{"compound": "BaIn3Bi", "space_group": "I4mm, No. 107", "system": "(100)-oriented surface, film 7.3 angstroms in thickness", "method": "DFT (PBEsol)", "average distance from each atom to its closest neighbor [Å]": 3.114, "minimum distance between any two atoms [Å]": 2.908}
{"compound": "W4C3", "space_group": "R-3m, No. 166", "system": "(11-20)-oriented surface, film 6.0 angstroms in thickness", "method": "r2SCAN meta-GGA", "average distance from each atom to its closest neighbor [Å]": 2.054, "separation of the film's two opposite outermost atomic planes [Å]": 4.849, "minimum distance between any two atoms [Å]": 2.002}
{"compound": "ZrCoGe", "space_group": "P4/nmm, No. 129", "system": "(001)-oriented surface, film 19.2 angstroms in thickness", "method": "DFT (PBEsol)", "average distance from each atom to its closest neighbor [Å]": 2.509, "separation of the film's two opposite outermost atomic planes [Å]": 16.54, "minimum distance between any two atoms [Å]": 2.395}
{"compound": "YHfSb", "system": "(100)-cut slab, approximately 8 Å thick, indexed in the ordered unit cell, with Sc on the outermost Y sites", "method": "DFT (PBEsol)", "average distance from each atom to its closest neighbor [Å]": 2.966, "thickness d from the bottommost to the topmost atom [Å]": 6.600, "substituent–host nearest-neighbor distance in the film [Å]": 2.892}
{"compound": "MgMnGe", "space_group": "P4/nmm", "system": "(100) surface, 7.7 Å film", "method": "DFT (PBEsol)", "average distance from each atom to its closest neighbor [Å]": 2.523, "separation of the film's two opposite outermost atomic planes [Å]": 5.990, "minimum distance between any two atoms [Å]": 2.392}
{"compound": "Sc4PdCu2Ga", "space_group": "R-3m, No. 166", "system": "(10-10)-oriented surface, film 5.3 angstroms in thickness", "method": "r2SCAN meta-GGA", "average distance from each atom to its closest neighbor [Å]": 2.651, "separation of the film's two opposite outermost atomic planes [Å]": 3.924, "minimum distance between any two atoms [Å]": 2.576}
{"compound": "VCrIrSi", "space_group": "F-43m, No. 216", "system": "(110)-oriented surface, film 6.2 angstroms in thickness", "method": "DFT (PBEsol)", "remark": "doubtful", "average distance from each atom to its closest neighbor [Å]": 2.467, "separation of the film's two opposite outermost atomic planes [Å]": 4.363, "minimum distance between any two atoms [Å]": 2.436}
{"compound": "Fe4Ni", "space_group": "R-3m, No. 166", "system": "(10-11)-oriented surface, film 8.4 angstroms in thickness", "method": "r2SCAN meta-GGA", "average distance from each atom to its closest neighbor [Å]": 2.456, "separation of the film's two opposite outermost atomic planes [Å]": 7.992, "minimum distance between any two atoms [Å]": 2.420}
{"compound": "Li5CuO4", "space_group": "P-1, No. 2", "system": "(100)-oriented surface, film 9.9 angstroms in thickness", "method": "HSE06 hybrid DFT", "average distance from each atom to its closest neighbor [Å]": 1.867, "separation of the film's two opposite outermost atomic planes [Å]": 8.469, "minimum distance between any two atoms [Å]": 1.796}
{"compound": "Hf2ZrTiTe8", "space_group": "C2/m, No. 12", "system": "2D sheet, layer count 1", "method": "r²SCAN+D3(BJ)", "average distance from each atom to its closest neighbor [Å]": 2.845, "thickness d from the bottommost to the topmost atom [Å]": 3.556, "lattice constant a [Å]": 3.939, "b-axis length [Å]": 13.63}
{"compound": "W3Mo2Ni", "space_group": "Amm2, No. 38", "system": "(010)-oriented surface, film 9.7 angstroms in thickness", "method": "r2SCAN meta-GGA", "average distance from each atom to its closest neighbor [Å]": 2.536, "separation of the film's two opposite outermost atomic planes [Å]": 7.954, "minimum distance between any two atoms [Å]": 2.406}
{"compound": "PuOBr", "space_group": "P4/nmm, No. 129", "system": "(100)-oriented surface, film 8.1 angstroms in thickness", "method": "DFT (PBEsol)", "average distance from each atom to its closest neighbor [Å]": 2.469, "separation of the film's two opposite outermost atomic planes [Å]": 5.806, "minimum distance between any two atoms [Å]": 2.150}
{"compound": "CsVMo2O8", "space_group": "P-3m1", "system": "(10-10) surface, 9.8 Å film", "method": "r2SCAN meta-GGA", "average distance from each atom to its closest neighbor [Å]": 1.826, "separation of the film's two opposite outermost atomic planes [Å]": 7.951, "minimum distance between any two atoms [Å]": 1.592}
{"compound": "Sr6Rh2Ag", "space_group": "P-31m, No. 162", "system": "(11-20)-oriented surface, film 7.4 angstroms in thickness", "method": "r2SCAN meta-GGA", "average distance from each atom to its closest neighbor [Å]": 2.880, "separation of the film's two opposite outermost atomic planes [Å]": 6.058, "minimum distance between any two atoms [Å]": 2.685}
{"compound": "BaMg", "system": "(101)-cut slab, thickness ~12 Å, La replacing the outermost Ba atoms", "method": "DFT (PBEsol)", "average distance from each atom to its closest neighbor [Å]": 3.449, "thickness d from the bottommost to the topmost atom [Å]": 8.677, "substituent–host nearest-neighbor distance in the film [Å]": 3.321}
{"compound": "Fe3As", "space_group": "P63/mmc, No. 194", "system": "(0001)-oriented surface, film 4.2 angstroms in thickness", "method": "r2SCAN meta-GGA", "average distance from each atom to its closest neighbor [Å]": 2.483, "separation of the film's two opposite outermost atomic planes [Å]": 2.625, "minimum distance between any two atoms [Å]": 2.432}
{"compound": "NiAl5", "space_group": "P-3m1, No. 164", "system": "(10-10)-oriented surface, film 7.3 angstroms in thickness", "method": "r2SCAN meta-GGA", "average distance from each atom to its closest neighbor [Å]": 2.562, "separation of the film's two opposite outermost atomic planes [Å]": 7.404, "minimum distance between any two atoms [Å]": 2.384}
{"compound": "D019 Ti3Al", "system": "(10-11)-oriented surface, film 13.5 angstroms in thickness", "method": "r2SCAN meta-GGA", "average distance from each atom to its closest neighbor [Å]": 2.766, "separation of the film's two opposite outermost atomic planes [Å]": 12.84, "minimum distance between any two atoms [Å]": 2.699}
{"compound": "CdZn2STe2", "space_group": "P3m1, No. 156", "system": "(11-20)-oriented surface, film 8.5 angstroms in thickness", "method": "HSE06 hybrid DFT", "average distance from each atom to its closest neighbor [Å]": 2.488, "separation of the film's two opposite outermost atomic planes [Å]": 6.976, "minimum distance between any two atoms [Å]": 2.265}
{"compound": "Ta4NbW", "space_group": "P4/mmm, No. 123", "system": "(110)-oriented surface, film 4.6 angstroms in thickness", "method": "r2SCAN meta-GGA", "average distance from each atom to its closest neighbor [Å]": 2.664, "separation of the film's two opposite outermost atomic planes [Å]": 2.344, "minimum distance between any two atoms [Å]": 2.620}
{"compound": "B19 MoRh", "system": "(100)-oriented surface, film 13.1 angstroms in thickness", "method": "DFT (PBEsol)", "average distance from each atom to its closest neighbor [Å]": 2.604, "separation of the film's two opposite outermost atomic planes [Å]": 10.92, "minimum distance between any two atoms [Å]": 2.565}
{"compound": "B2 ScZn", "space_group": "Pm-3m", "system": "(110) surface, 14.0 Å film", "method": "r2SCAN meta-GGA", "average distance from each atom to its closest neighbor [Å]": 2.869, "separation of the film's two opposite outermost atomic planes [Å]": 11.84, "minimum distance between any two atoms [Å]": 2.853}
{"compound": "GaNbO4", "space_group": "P2/c, No. 13", "system": "(010)-oriented surface, film 16.7 angstroms in thickness", "method": "HSE06 hybrid DFT", "average distance from each atom to its closest neighbor [Å]": 1.890, "separation of the film's two opposite outermost atomic planes [Å]": 15.52, "minimum distance between any two atoms [Å]": 1.849}
{"compound": "PtNiAl3", "space_group": "P3m1", "system": "(11-20) surface, 6.2 Å film", "method": "r2SCAN meta-GGA", "average distance from each atom to its closest neighbor [Å]": 2.446, "separation of the film's two opposite outermost atomic planes [Å]": 4.192, "minimum distance between any two atoms [Å]": 2.375}
{"compound": "PdAu6In2", "space_group": "C2/m, No. 12", "system": "(001)-oriented surface, film 8.0 angstroms in thickness", "method": "r2SCAN meta-GGA", "average distance from each atom to its closest neighbor [Å]": 2.740, "separation of the film's two opposite outermost atomic planes [Å]": 6.454, "minimum distance between any two atoms [Å]": 2.719}
{"compound": "Pb3CdSeTe3", "space_group": "Amm2", "system": "(010) surface, 17.6 Å film", "method": "HSE06 hybrid DFT", "average distance from each atom to its closest neighbor [Å]": 2.923, "separation of the film's two opposite outermost atomic planes [Å]": 17.94, "minimum distance between any two atoms [Å]": 2.660}
{"compound": "MgScRhZn", "space_group": "F-43m", "system": "(110) surface, 11.3 Å film", "method": "r2SCAN meta-GGA", "average distance from each atom to its closest neighbor [Å]": 2.699, "separation of the film's two opposite outermost atomic planes [Å]": 9.244, "minimum distance between any two atoms [Å]": 2.551}
{"compound": "YScSb2", "system": "(001)-cut slab, slab thickness ca. 8 Å, Miller indices {110} in the underlying cubic lattice, As substitution at the outermost Sb positions", "method": "DFT (PBEsol)", "average distance from each atom to its closest neighbor [Å]": 2.786, "thickness d from the bottommost to the topmost atom [Å]": 5.993, "substituent–host nearest-neighbor distance in the film [Å]": 2.679}
{"compound": "BaVF6", "space_group": "R-3m, No. 166", "system": "(11-20)-oriented surface, film 7.4 angstroms in thickness", "method": "HSE06 hybrid DFT", "average distance from each atom to its closest neighbor [Å]": 1.948, "separation of the film's two opposite outermost atomic planes [Å]": 6.424, "minimum distance between any two atoms [Å]": 1.784}
{"compound": "Pb3TeO4I2", "space_group": "Amm2, No. 38", "system": "(010)-oriented surface, film 5.7 angstroms in thickness", "method": "HSE06 hybrid DFT", "average distance from each atom to its closest neighbor [Å]": 2.276, "separation of the film's two opposite outermost atomic planes [Å]": 7.036, "minimum distance between any two atoms [Å]": 1.861}
{"compound": "SnSbTe3", "space_group": "P21/m", "system": "sheet, 2 layers", "method": "r²SCAN+rVV10", "average distance from each atom to its closest neighbor [Å]": 2.994, "thickness d from the bottommost to the topmost atom [Å]": 17.92, "average spacing between neighboring layers [Å]": 10.51}
{"compound": "MoGeSi", "space_group": "P4/mmm", "system": "(110) surface, 9.2 Å film", "method": "r2SCAN meta-GGA", "average distance from each atom to its closest neighbor [Å]": 2.562, "separation of the film's two opposite outermost atomic planes [Å]": 7.120, "minimum distance between any two atoms [Å]": 2.472}